First-principles data

formula, symmetry, system, method, remark, result
low-density non-crystalline InGaZnO4 (mass density 5.24 g/cm³), -, "In atom (bonded to 4 O; 3.15 Å from the defect) at an O vacancy (charge 0; the missing O was bonded to 2 In, 1 Ga and 1 Zn; nearest metals Ga at 1.6 Å, Zn at 1.7 Å, In at 2.5 Å, In at 3.2 Å and Ga at 3.8 Å)", HSE06 on r2SCAN geometries, "such values missed their lab check, which had only other elements; a learned potential made the glass", ¹¹⁵In C_Q -320 MHz
amorphous In-Ga-Zn oxide (In:Ga:Zn = 10:1:1), -, "In atom (bonded to 5 O; 3.64 Å from the defect) at interstitial H (charge +1; as a hydroxyl; nearest metals In at 2.7 Å, In at 2.7 Å, In at 2.8 Å, In at 2.8 Å and In at 2.9 Å)", DFT (r2SCAN), "such values missed their lab check, which had only other elements; a learned potential made the glass", ¹¹⁵In C_Q 188 MHz; EFG asymmetry parameter η 0.70
a free-standing (001) film of 2 cation layers cut from polar orthorhombic (Pca21) Hf0.5Zr0.5O2, -, "polar axis c, Hf and Zr in alternate planes, bare, faces named by its polarization as cut", r2SCAN+rVV10, "not checked against measurements; the film left that phase as it relaxed, and what it became depends on the search", average M–O_2c bond length on the negative polar face 2.01 angstrom; mean Bader charge qB of oxygen with 2 cation neighbours at the negatively polarised face -1.28 e; average M–O_3c bond length on the negative polar face 2.08 angstrom; mean Bader charge qB of oxygen with 3 cation neighbours at the negatively polarised face -1.31 e
hexagonal La2O3, P-3m1, "C on La's site, charge +1, on the O site with 4 La at 2.37 to 2.45 Å, atom: O with 5 La at 2.42 to 2.87 Å, 3.5 Å from the defect", PBEsol ΔSCF on r2SCAN geometries, such values missed their lab check, O 1s XPS chemical shift vs. the equivalent site in the defect-free crystal -0.10 eV; ΔEB(O 1s) relative to the perfect-crystal O site average -0.35 eV
cubic Cu (copper), Fm-3m, "Ti_Cu-O_i pair, 108-site supercell, pair separation 1.81 Å, 3 common host neighbors, O coordinated by 3 Cu", DFT (r2SCAN), not checked against measurements, Eb (positive if bound) 1.056 eV
ZrO2:Si (6.25 cat%) in the monoclinic P21/c phase, -, "epitaxial constraint: polar phase (111), biaxial strain -2%, orientation of lowest energy for this phase, 1 SQS, Zr30Si2O64", r2SCAN+rVV10, the monoclinic phase is strongly distorted, effective coordination number of silicon 4.0; mean bond length at Si sites 1.666 angstrom; effective coordination number of zirconium 6.2; mean bond length at Zr sites 2.120 angstrom; effective coordination number of oxygen 2.9; mean bond length at O sites 2.068 angstrom
anatase cell of 8 TiO2 units with 4 of its titanium atoms replaced by silicon, -, "stress-free P2221 structure, one SQS configuration, indexed on the ideal anatase cell with a ≤ b, 0 K single-domain value at constant strain", DFT (PBEsol), the same calculation in r2SCAN+rVV10 missed its lab check, lowest principal value of the static dielectric constant κ 14.5; middle eigenvalue of ε_static 20.1; static dielectric constant κ along the highest-permittivity principal axis 23.7
cubic PtSbSe, P2_13, after r2SCAN structural relaxation, r2SCAN with spin–orbit coupling, -, ⟨vF⟩ 4.60 ×10⁵ m/s
reaction [Hg(H2O)6]²⁺ + C5H7O2⁻ ⇌ [Hg(C5H7O2)(H2O)2]⁺ + 4 H2O in aqueous solution, -, "ligand, in any protonation state: acetylacetonate", PBE0-D3(BJ)/SMD//B3LYP-D4 with 12 explicit outer waters, the same calculation in ωB97M-V/SMD missed its lab check; the method's mean absolute error on like measurements is 2.2 log units, log10 of the stability constant at 25 °C 15.1
Sc in place of Ga paired with O in place of N at the 180° domain wall on (21-30) in wurtzite GaN, -, "an IDB* with a kink every 2½ cells, whose step moves those kinks, charge +1, defect at (0.333, 0.667, 0) and (-0.333, 0.333, 0) of the non-polar parent's cell, one defect per 87 Å² of wall", r2SCAN on r2SCAN+rVV10 geometries, not checked against measurements, total barrier to moving the same area of domain wall with no defect present 1.135 eV
AlN(10-10) with 1 ML of OH on Al and 1 ML of H on N (1 ML = one per top-layer atom of that element), -, surface Al atom (bonded to O and 3 N; 1.6 Å below the surface's top heavy atom; one of 6 alike), r2SCAN+rVV10, "the surface is metastable, as it has a lower form", bonded Al–O distance 1.73 angstrom; distance from Al to its nearest bonded N neighbour 1.89 angstrom; longest Al–N bond length 1.90 angstrom
F⁻ production by DEA to gas-phase CF3Cl with CF2Cl as the neutral fragment, -, -, CCSD(T)//ωB97X-D3(BJ), not checked against measurements, thermochemical onset at 0 K 1.91 eV
the aqueous cleavage of the Si-H bond of SiH(SiH3)2-H (a cluster model of silicon) by H3PO4, -, "3 further explicit waters, etchant at 1 mol/L, direct path with no adduct", PBE0-D3(BJ)/SMD//B3LYP-D4, this method missed its lab check, largest free energy barrier at 25 °C measured from the reactants or any preceding minimum 103.8 kJ/mol; lg(k/s⁻¹) per bond from Eyring theory at 25 °C and c(etchant) = 1 mol/L -5.4
hydroxylated α-Al2O3(0001) surface with 15.3 bridging OH groups per nm², -, "Al atom (in CH3AlCl; bonded to C and Cl, and to 3 O of the surface) of the adsorbed product of the step O-H* + AlMe2Cl → O-AlMeCl* + CH4, coverage = 0.73/nm2", r2SCAN ΔSCF on r2SCAN+rVV10 geometries, not checked against measurements; the product may have lower forms, Al 2p3/2 core-level shift (CLS) referenced to Al coordinated by 2 C and Cl in the free AlMe2Cl molecule -2.66 eV; initial-state part of the Al 2p3/2 shift (relative to Al bonded to 2 C and Cl in gaseous AlMe2Cl) -1.61 eV; final-state (screening) part of the Al 2p3/2 shift (relative to Al bonded to 2 C and Cl in gaseous AlMe2Cl) -1.05 eV
amorphous indium gallium oxide with an atomic In:Ga ratio of 3:1, -, "O atom (bonded to 3 In and 1 Ga; 2.73 Å from the defect) at an O vacancy (charge +2; the missing O was bonded to 2 In and 2 Ga; nearest metals In at 2.2 Å, Ga at 2.4 Å, In at 2.5 Å, Ga at 2.6 Å and Ga at 3.4 Å)", DFT (r2SCAN), such values missed their lab check; a learned potential made the glass; includes a lasting rearrangement of the glass, NQCC C_Q for ¹⁷O 2.31 MHz; EFG asymmetry parameter η 0.88
Ta, Im-3m, F migration by the interstitial mechanism, r2SCAN+rVV10 on rescaled r2SCAN geometries, not checked against measurements, 3D migration energy barrier Em without zero-point correction 0.51 eV; activation energy for three-dimensional migration including r2SCAN zero-point energy 0.51 eV
the reaction Ru(acac)3* → Ru(CH3C(O)CHC(CH2)O)(acac)2* + H* on Ru(0001), -, acac: acetylacetonate, harmonic transition-state theory on rev-vdW-DF2, this method missed its lab check on barriers, log10 of the reactive sticking coefficient at 300 °C 0.0
hydrogen-covered silicon (001)-2×1 surface with a single subsurface carbon atom immediately under the reacting site, -, "reaction BH3(g) + H* → BH2* + H2(g) (exchange with a surface group; the two bonds swap partners) at a surface Si atom, periodic surface cell, 2.36 nm²", RPBE//r2SCAN+rVV10, not checked against measurements, "reaction energy from separated reactants to separated products 0.00 eV; pre-desorption reaction energy, from separated reactants to adsorbed products 0.00 eV; product desorption energy 0.00 eV"
amorphous SiO2 with 4.1 OH per nm², -, "reaction O-[C5H13O2Si]* + MoOCl4 → O-MoOCl3* + [C5H13O2Si]Cl at a full inhibitor layer of trimethoxy(propyl)silane (bound by Si(nPr)(OMe)3 + H* → SiC5H13O2* + CH4O; 2.8 per nm²), 1.45 nm² cell, gas at 10 Pa", transition-state theory on rev-vdW-DF2//r2SCAN+rVV10, not checked against measurements; one patch of a glass that a learned potential made; the slab has a lower form; with estimated vibrations, "log₁₀ of the net reaction rate per surface site (s⁻¹) at 250 °C, side reactions ignored -16.0; log₁₀ of the net reaction rate per surface site (s⁻¹) at 400 °C, side reactions ignored -12.6; log₁₀ of the net reaction rate per surface site (s⁻¹) at 550 °C, side reactions ignored -10.5"
wurtzite GaN in which Ca replaces 6.25% of the cations and 2.08% of the N sites are left vacant for charge compensation, -, "cell relaxed to zero stress, single Ga45Ca3N47 SQS, all units switched together via the layered hexagonal phase", DFT (r2SCAN), the same calculation in r2SCAN+rVV10 missed its lab check; real films switch at far lower fields, "Ec (intrinsic, max. path slope, forward) 40.7 MV/cm; intrinsic switching field from the maximum slope of the energy path, backward 41.0 MV/cm"
tungstenite (tungsten disulfide), P6_3/mmc, "molybdenum replacing tungsten, 2H polytype, at the measured lattice, charge 0, atom: S with 1 Mo at 2.40 Å and 2 W at 2.40 Å, 2.4 Å from the defect", DFT (r2SCAN), -, QTAIM atomic charge of S in the ground state -0.66 e; defect-induced change in the Bader charge on sulfur 0.02 e
gas-phase ion-pair formation e⁻ + 1-C4H8 → C2H5⁺ + C2H3⁻ + e⁻, -, parent molecule: 1-butene, PBE0-D3(BJ)//ωB97X-D3(BJ), not checked against measurements, thermochemical onset at 0 K 11.77 eV
W(110) (clean surface), -, "Si atom (bonded to H and 3 Cl) of intact adsorbed SiHCl3, coverage = 0.88/nm2", r2SCAN+rVV10, "at best metastable, as a reacted form is lower", bonded Si–H distance 1.47 angstrom; distance from Si to its nearest bonded Cl neighbour 2.04 angstrom; longest Si–Cl bond length 2.05 angstrom; vertical offset Δz from the highest non-H atom of the pre-adsorption surface 3.5 angstrom
"tetragonal SrTiO3(001) (clean, SrO-terminated)", -, "etch step *OH + *OH → *O + H2O(g) (H2O forming from OH and a neighbouring OH; once the site has reacted with 2 HCl), 1.21 nm^2 surface supercell", rev-vdW-DF2//r2SCAN+rVV10, not checked against measurements; the product is barely a minimum, E_des of the gaseous product 1.00 eV
"CN adsorbate on PtSi(011) with Si termination, indexed with axes b < a < c", -, -, RPBE//rev-vdW-DF2, the same calculation in rev-vdW-DF2 missed its lab check, "E_form (ref. CH4(g), NH3(g), H2(g)) 2.49 eV"
gas-phase reaction Ta(iPr)F4 → TaF4 + iPr, -, -, a collision-limit estimate on CCSD(T)//PBE0-D3(BJ), not checked against measurements, log10 of an upper bound on the high-pressure rate constant in s⁻¹ at 200 °C -10.3; log10 of an upper bound on the high-pressure rate constant in s⁻¹ at 300 °C -5.1; log10 of an upper bound on the high-pressure rate constant in s⁻¹ at 400 °C -1.5
gas-phase reaction Zr(MeCp)2Me(OMe) + H2O → Zr(MeCp)2(OH)(OMe) + CH4, -, -, transition-state theory on r2SCAN-D4//PBE0-D3(BJ), not checked against measurements; the barrier from the reactants' complex may be much higher, log10 of the rate per molecule in s⁻¹ at a co-reactant partial pressure of 100 Pa and 200 °C -1.8; log10 of the rate per molecule in s⁻¹ at a co-reactant partial pressure of 100 Pa and 300 °C -1.1; log10 of the rate per molecule in s⁻¹ at a co-reactant partial pressure of 100 Pa and 400 °C -0.6
substitutional N at the O site in a-InGaZnO with In:Ga:Zn = 1:2:1, -, "charge +1, as N bonded to an O, with O bonded to Ga at 1.89 Å, Zn at 2.01 Å, Ga at 2.29 Å, and N bonded to Ga at 2.01 Å, Ga at 2.01 Å, Ga at 2.02 Å", DFT (r2SCAN), a learned potential made the glass, O–N distance 1.543 angstrom; highest harmonic vibrational frequency of the defect atoms (host fixed) 791 cm⁻¹; Bader effective charge of that O -0.93 e; Bader effective charge of that N -0.94 e
a Si dangling bond (backed by two Si and one O) near the interface of SiO2 on Si(001) (model 3), -, "0.7 Å into the Si from interface 2, total charge +1, reaction: Si-H + H on an anion → bare Si + H2", HISS + transition-state theory with a kT/h prefactor, one path at one site in one model; the H2 is bound to the site; the same calculation in HSE06 missed its lab check, log10 of the ZPE-corrected forward rate constant in s⁻¹ at 125 °C 10.8; log10 of the ZPE-corrected forward rate constant in s⁻¹ at 400 °C 11.9
clean Ge(001)-2x1, -, "reaction Ga (second layer) + Ge (top layer) → Ga (top layer) + Ge (second layer) (direct exchange between the top two layers; the two bonded atoms swap places directly, with no adatom or vacancy to help), periodic surface cell, 2.56 nm²", transition-state theory on r2SCAN+rVV10, not checked against measurements, "log₁₀ of the first-order rate constant for barrier crossing at 300 °C, in s⁻¹ 3.3; log₁₀ of the first-order rate constant for barrier crossing at 400 °C, in s⁻¹ 4.8; log₁₀ of the first-order rate constant for barrier crossing at 500 °C, in s⁻¹ 5.9"
"amorphous multicomponent oxide with In, Ga and Zn cations in a mole ratio of 2:1:1", -, "Zn atom (neighbours O at 1.89, 1.93 and 2.08 Å; H at 1.72 Å; nearest metal In at 2.93 Å; 1.72 Å from the defect) at an O vacancy holding two H (charge +2; as one H on metal and a hydroxyl; the missing O was bonded to 3 In and 1 Zn; nearest metals Zn at 1.8 Å, In at 2.1 Å, In at 2.4 Å, In at 2.4 Å and Ga at 3.8 Å)", HSE06 on r2SCAN geometries, such values missed their lab check; a learned potential made the glass, ⁶⁷Zn quadrupolar coupling constant C_Q -28.7 MHz; EFG asymmetry parameter η 0.57
cubic indium phosphide, F-43m, "titanium replacing indium, q = +1", DFT (PBEsol), -, isotropic on-site force constant of Ti 12.1 eV/Å²